First-principles data

According to r2SCAN, a neutral Na-site vacancy (V_Na) in As2 Be2 Li1 Na1 (P-3m1) (54-atom cell) has a mean outward shift of the defect site's first shell of neighbours of 0.005 Å and a largest shift of a host atom of 0.071 Å.

At the HSE06 level, a (110) film of Cu4Al (about 12 Å thick ({210} on the underlying cubic axes), with Ni for the outermost Cu) shows a density of states within about 0.2 eV of the Fermi level of 0.302 states/eV per atom.

At the PET-OMat-S (machine-learned potential) level, Al1 Au6 Ga2 Sr3 Zn3 (F222) shows a transverse speed of sound in a polycrystal of 1.197 km/s and an elastic Debye temperature of 143.6 K.

At the r2SCAN level, Ge7 Mn1 Ti9 (P1) (middle pair) shows a density of states within about 0.4 eV of the Fermi level of 0.637 states/eV per atom, a spin polarisation near the Fermi level of 4.87 %, a net spin moment of the cell of 3.954 μB, a largest spin moment on one atom of 3.549 μB and an interaction energy of the pair (negative for attraction) of 0.283 eV.

According to r2SCAN, a neutral Pd antisite on the Pt site (Pd_Pt) (next to 5 Ge, 2 Pd, 2 Pt and 1 Si) in Ge6 Pd3 Pt5 Si2 (Pm) (32-atom cell) has a density of states within about 0.4 eV of the Fermi level of 0.268 states/eV per atom.

According to r2SCAN, the (010) surface of TiRh (Cmcm) (9.3 Å film) has a density of states within about 0.2 eV of the Fermi level of 0.680 states/eV per atom.

According to r2SCAN, substitutional Hg on the Ag site (Hg_Ag) (site 2 of 2) in Ag2 Cl6 Na1 Sc1 (R3) (1 in 8) has a substitution energy of 0.97 eV.

At the LDA level, the (11-20) face of As1 Cl1 Sr2 (R-3m) (8.9 Å film) shows an ionization potential of 3.30 eV.

According to HSE06, the (100) surface of Sc3AuO6 (P-1) (12.7 Å film) has an electron affinity of 2.93 eV.

According to r2SCAN, the (001) face of Ba1 Cu1 Sb1 Sn1 (Cmcm) (12.0 Å film) has a surface energy of 0.52 J/m².

According to MACE-MPA-0 (machine-learned potential), Au2 Bi3 (P63/mmc) has an elastic constant C44 of 14.69 GPa, a Poisson's ratio (Hill average) of 0.421, a longitudinal speed of sound in a polycrystal of 2.492 km/s, a transverse speed of sound in a polycrystal of 0.921 km/s and an elastic Debye temperature of 102.5 K.

At the PBEsol level, a neutral O interstitial defect (O_i) in C2 Mo3 W1 (P2) (24-atom cell, from the pure elements) shows a formation energy of -0.11 eV.